First-principles data

## orthorhombic Tl₂CuCl₂F₂ [Cmce]
r2SCAN+rVV10 results
electron density of states mass: 15 m_e
effective density of conduction states at 300 K: 1.4e+21 per cm³
distance to the next conduction band of its spin: 0.00 eV
hole mass: 0.87 m_e
hole density of states mass: 1.5 m_e
effective density of valence states at 300 K: 4.4e+19 per cm³

## trigonal Tl₃Ag(SeO₄)₂ [P3̄m1]
r²SCAN results
electron density of states mass: 0.71 m_e
effective density of conduction states at 300 K: 1.5e+19 per cm³
distance to the next conduction band: 1.30 eV
hole mass: 7.1 m_e
hole density of states mass: 21 m_e
effective density of valence states at 300 K: 2.4e+21 per cm³

## rhombohedral FeTi₃V₂(PO₄)₆ [R3]
r2SCAN+U results
electron density of states mass: 6.5 m_e
effective density of conduction states at 300 K: 4.2e+20 per cm³
distance to the next conduction band of its spin: 0.12 eV
distance to the conduction bottom of the other spin: 0.13 eV
hole density of states mass: 18 m_e
effective density of valence states at 300 K: 1.8e+21 per cm³

## monoclinic NaUVO₆ [P2₁/c]
r²SCAN results
electron density of states mass: 8.9 m_e
effective density of conduction states at 300 K: 6.7e+20 per cm³
distance to the next conduction band: 0.00 eV
hole mass: 3.3 m_e
hole density of states mass: 3.1 m_e
effective density of valence states at 300 K: 1.4e+20 per cm³

## orthorhombic Zn₃(VO)₂(PO₄)₄ [Fmm2]
r²SCAN results
electron density of states mass: 4.4 m_e
effective density of conduction states at 300 K: 2.3e+20 per cm³
distance to the next conduction band: 0.19 eV
hole mass: 13 m_e
hole density of states mass: 8.7 m_e
effective density of valence states at 300 K: 6.4e+20 per cm³

## Ba2LaWO6 [P21/c]
r2SCAN+U results
electron density of states mass: 0.90 m_e
effective density of conduction states at 300 K: 2.1e+19 per cm³
distance to the next conduction band of its spin: 0.00 eV
distance to the conduction bottom of the other spin: 0.33 eV
hole mass: 4.6 m_e
hole density of states mass: 6.2 m_e

## monoclinic RbZrCl₅ [C2/c]
r2SCAN+rVV10 results
electron density of states mass: 3.5 m_e
effective density of conduction states at 300 K: 1.7e+20 per cm³
distance to the next conduction band: 0.02 eV
hole mass: 6.3 m_e
hole density of states mass: 11 m_e
effective density of valence states at 300 K: 8.7e+20 per cm³

## C14H24Br3CoN4 [P-1]
r2SCAN+rVV10 results
electron density of states mass: 3.6 m_e
effective density of conduction states at 300 K: 1.7e+20 per cm³
distance to the next conduction band: 0.08 eV
hole mass: 2.0 m_e
hole density of states mass: 3.8 m_e
effective density of valence states at 300 K: 1.9e+20 per cm³

## Rb2CrF8 [C2/m]
r²SCAN results
electron density of states mass: 19 m_e
effective density of conduction states at 300 K: 2.1e+21 per cm³
distance to the next conduction band of its spin: 0.00 eV
hole mass: 31 m_e
hole density of states mass: 15 m_e
effective density of valence states at 300 K: 1.4e+21 per cm³

## monoclinic BiScGeO₅ [C2/c]
r²SCAN results
electron density of states mass: 2.0 m_e
effective density of conduction states at 300 K: 7e+19 per cm³
distance to the next conduction band: 1.02 eV
hole mass: 1.5 m_e
hole density of states mass: 1.8 m_e
effective density of valence states at 300 K: 5.9e+19 per cm³

## Ca3ZnCoO6 [C2/c]
r2SCAN+U results
electron density of states mass: 9.1 m_e
effective density of conduction states at 300 K: 6.9e+20 per cm³
distance to the next conduction band of its spin: 0.43 eV
hole mass: 3.4 m_e
hole density of states mass: 6.5 m_e
effective density of valence states at 300 K: 4.1e+20 per cm³

## monoclinic K₂MnBr₄ [P2₁/m]
r2SCAN+U+rVV10 results
electron density of states mass: 0.45 m_e
effective density of conduction states at 300 K: 7.5e+18 per cm³
distance to the next conduction band of its spin: 0.23 eV
hole mass: 3.6 m_e
hole density of states mass: 5.2 m_e
effective density of valence states at 300 K: 2.9e+20 per cm³